The recoil ejection of S from the surface of initially clean Mo(100) with 5.1 S atoms added per nm² (outermost S atom with 5 S-Mo bonds to the surface, 7.471 eV recoil along the outward surface normal, 0.79 nm² cell, 0 K, single trajectory) was studied in r2SCAN molecular dynamics, where its displacement of S along the outward surface normal after 8.13 fs equals 0.54 Å, its displacement of S along the outward surface normal after 17.01 fs equals 1.07 Å, its displacement of S along the outward surface normal after 25.47 fs equals 1.51 Å, its displacement of S along the outward surface normal after 37.99 fs equals 2.04 Å, its displacement of S along the outward surface normal after 54.43 fs equals 2.57 Å and its displacement of S along the outward surface normal after 71.41 fs equals 3.01 Å.